Formula & System & Method & Remark & Result \\
\hline
gaseous Hf(iPr)(OMe)3 & name: isopropyltrimethoxohafnium & ωB97M-V//ωB97X-D3(BJ) & not checked against measurements & vertical ionization energy 8.15 eV; adiabatic IE 7.30 eV \\
gaseous Cu(acac)(CO) & name: (acetylacetonato)(carbonyl)copper & ωB97M-V//ωB97X-D3(BJ) & not checked against measurements & vertical ionization energy 8.27 eV; adiabatic IE 7.86 eV \\
gaseous RuOCl & name: chlorooxoruthenium & PBE0-D3(BJ)//ωB97X-D3(BJ) & not checked against measurements; a ground state's spin is unsure; lacks the spin-orbit correction & vertical ionization energy 9.64 eV \\
gaseous La(NH2) & name: amidolanthanum & r²SCAN-D4//ωB97X-D3(BJ) & not checked against measurements; not a one-electron transition, so may not be a spectrum's first strong band & vertical ionization energy 5.22 eV \\
gaseous Co(EtCp)H & name: (ethylcyclopentadienyl)hydridocobalt & B2GP-PLYP-D3(BJ)//ωB97X-D3(BJ) & not checked against measurements & vertical ionization energy 8.23 eV; adiabatic ionization energy (rearranged cation) 6.92 eV; vertical electron affinity 1.22 eV; adiabatic EA 1.41 eV; VDE of the anion 1.41 eV \\
gaseous SiCpMe3 & name: (cyclopentadienyl)trimethylsilane & B2GP-PLYP-D3(BJ)//ωB97X-D3(BJ) & not checked against measurements & vertical ionization energy 8.16 eV; adiabatic IE 7.76 eV \\
gaseous InMe2(NCO) & name: (isocyanato)dimethylindium & CCSD(T)//ωB97X-D3(BJ) & not checked against measurements & vertical ionization energy 9.75 eV; adiabatic IE 9.05 eV; adiabatic EA 1.02 eV; VDE of the anion 1.93 eV \\
gaseous PH(iPr) & name: hydrido(isopropyl)phosphorus & PBE0-D3(BJ)//ωB97X-D3(BJ) & not checked against measurements & vertical ionization energy 8.68 eV; adiabatic ionization energy (rearranged cation) 7.73 eV; vertical electron affinity 0.83 eV; adiabatic EA 0.93 eV; VDE of the anion 0.93 eV \\